DFT results

Calculations on a Mo interstitial defect (Mo_i) in baddeleyite-type hafnium(IV) oxide with r2SCAN meta-GGA yield a closest molybdenum–oxygen distance, charge state +6 of 1.85 Å, a closest molybdenum–oxygen distance, charge state +5 of 1.90 Å, a closest molybdenum–oxygen distance, charge state +3 of 2.04 Å, a closest molybdenum–oxygen distance, charge state +2 of 2.06 Å, a closest molybdenum–oxygen distance, charge state +1 of 2.10 Å and a closest molybdenum–oxygen distance, charge state 0 of 2.12 Å.
Calculations on Mo on Zr's site in ZrO2 [P42/nmc] with HSE06 hybrid DFT yield a closest molybdenum–oxygen distance, charge state +2 of 1.79 Å, an off-center displacement of Mo (charge state +2) of 0.00 Å, a closest molybdenum–oxygen distance, charge state +1 of 1.87 Å, an off-center displacement of Mo (charge state +1) of 0.00 Å, a closest molybdenum–oxygen distance, charge state 0 of 2.00 Å and an off-center displacement of Mo (charge state 0) of 0.01 Å.